Computed values

Calculations on a (11-20) film of Sc2SiS (about 7 Å thick ({110} on the underlying cubic axes), with Y for the outermost Sc) with HSEsol+SOC (remark: doubtful) yield an electronic DOS in a window of about ±0.2 eV centered on the Fermi energy of 0.302 states/eV per atom.
With HISS+SOC, we obtain for the (010) surface of CuGe2As3 (Imm2) (11.8 Å film) an electronic DOS in a window of about ±0.2 eV centered on the Fermi energy of 0.119 states/eV per atom.
Calculations on the (110) surface of La3RhSe2 (I4/mmm) (12.1 Å film) with r2SCAN+SOC yield an electronic DOS in a window of about ±0.2 eV centered on the Fermi energy of 0.561 states/eV per atom.
With DFT (r2SCAN), we obtain for the (001) monoclinic Zn3Ag2Au6 surface (#12) (10.3 Å film) an electronic DOS in a window of about ±0.2 eV centered on the Fermi energy of 0.271 states/eV per atom.
With r2SCAN-L, we obtain for the (001) orthorhombic SnNi3 surface (#59) (13.5 Å film) an electronic DOS in a window of about ±0.2 eV centered on the Fermi energy of 0.907 states/eV per atom.
Calculations on the (010) orthorhombic CuNiYLa surface (#38) (7.5 Å film) with TASK yield an electronic DOS in a window of about ±0.2 eV centered on the Fermi energy of 0.548 states/eV per atom.
With DFT (r2SCAN), we obtain for trigonal Cu2Ni (#164) an electronic DOS in a window of about ±0.2 eV centered on the Fermi energy of 0.566 states/eV per atom and an average electron speed at the Fermi level of 5.005 10⁵ m/s.
With r2SCAN+rVV10, we obtain for the (110) rock salt tin arsenide surface (#225) (12.1 Å film) (remark: doubtful) an electronic DOS in a window of about ±0.2 eV centered on the Fermi energy of 0.387 states/eV per atom.
Calculations on the (100) monoclinic InTlSe surface (#12) (21.6 Å film) with DFT (r2SCAN) yield an electronic DOS in a window of about ±0.2 eV centered on the Fermi energy of 0.102 states/eV per atom.
Calculations on the (110) tetragonal Al4Ni surface (#139) (3.9 Å film) with HISS yield an electronic DOS in a window of about ±0.2 eV centered on the Fermi energy of 0.451 states/eV per atom.
Calculations on the (110) surface of PtZnIn (F-43m) (6.5 Å film) with HSE12s+SOC yield an electronic DOS in a window of about ±0.2 eV centered on the Fermi energy of 0.418 states/eV per atom.
Calculations on the (001) orthorhombic Mn3P surface (#63) (3.4 Å film) with DFT-PBEsol (remark: not the ground state) yield an electronic DOS in a window of about ±0.2 eV centered on the Fermi energy of 0.940 states/eV per atom, a near-E_F spin polarization of -16.95 % and a maximum local spin moment of 3.122 Bohr magnetons.